Computed values

Zn2PbMg3S6 (P1) by PBEsol0 -> calculated smallest direct gap 3.719 eV
Mg2HgTe3 (Imm2) by HSE06 -> calculated smallest direct gap 2.064 eV
BiAuOSe (P4/nmm), constrained to the AgBiOSe lattice by r²SCAN+rVV10 (remark: doubtful: the gap is so narrow that the bands may be crossed or inverted) -> calculated smallest direct gap 0.384 eV
Bi2Au3KRb2 (R-3m), +1.5% [0001]/[11-20] shear strain by PBEsol -> calculated smallest direct gap 1.094 eV
ordered Ba0.25Ca0.75O (Pm-3m) by DD-r²SCANH -> calculated smallest direct gap 4.902 eV
CdBaPCl (R3m) by r²SCANh -> calculated smallest direct gap 2.121 eV
Pb2Sn2SSe3 (P4mm) by optB88-vdW (remark: doubtful: the gap is so narrow that the bands may be crossed or inverted) -> calculated smallest direct gap 0.081 eV
ordered RbSr0.5Ca0.5As0.5P0.5 (Pm), ε_[100] = +3%, uniaxial by TM -> calculated smallest direct gap 1.257 eV
SnO (Pmn21), -1.5% biaxial strain in the (100) plane by TASK -> calculated smallest direct gap 3.090 eV [measured: unstrained SnO (P4/nmm): smallest direct gap = 2.5 eV]
GeAsSe (Pnna) by TPSSh -> calculated smallest direct gap 2.341 eV
InAuS2 (P42/m), +1% (001) biaxial strain, out-of-plane dimension fixed by r²SCANh -> calculated smallest direct gap 4.115 eV
S (C2/c), +1.5% biaxial strain in the (100) plane, other dimensions held by HSE06+D3 -> calculated smallest direct gap 3.436 eV, harmonic mean of the directional hole effective masses 2.235 m_e, E_strained − E_unstrained 0.189 meV per atom, average in-plane stress (tensile positive) 0.150 GPa